ZnHfO3 in R3c; mBJ; theoretical band gap 5.60 eV
AlFe₃Ge₂ in #123; MS2; theoretical band gap 0.00 eV
MnCrTi in #107; optB86b-vdW; theoretical band gap 0.00 eV
rock-salt ZrN in Fm-3m; LDA; theoretical band gap 0.00 eV [measured: band gap 0 eV (NaCl type, a metal, no gap)]
ordered Hf₀.₅Zr₀.₅O₂ in #6, (1,1) superlattice; HSE06; theoretical band gap 5.28 eV
CrMnWReTa₄ in #25, (1,1) superlattice; HISS+SOC; theoretical band gap 0.00 eV
ordered In₀.₂₅Ga₀.₂₅Al₀.₅Sb₀.₅As₀.₅ in #16, (2,2) superlattice; HSE06; theoretical band gap 0.00 eV
ordered CdSi₀.₅Ge₀.₅N₂ in #82, (3,3) superlattice; LDA; theoretical band gap 1.47 eV
BiInMnZr₆ in #174; HSE06; theoretical band gap 0.00 eV
ordered La₂Se₁.₅S₁.₅ in #2, (2,2) superlattice; HSE06; theoretical band gap 1.41 eV
W₂FeMnP₄ in #164, (1,1) superlattice; WC; theoretical band gap 0.00 eV
Zr2PdAuGa2 in P-6m2, 1 + 1 superlattice; GGA-PBEsol; theoretical band gap 0.00 eV
rutile tin(IV) oxide; HSE06; theoretical band gap 2.90 eV [measured: band gap 3.5 eV (n-type electrode)]
SrNiSnGe2 in I4mm; WC; theoretical band gap 0.00 eV
In₂AuAg in #14, (2,2) superlattice; HSE06; theoretical band gap 0.00 eV
PbCdP₂ in #122; M06-SX; theoretical band gap 0.21 eV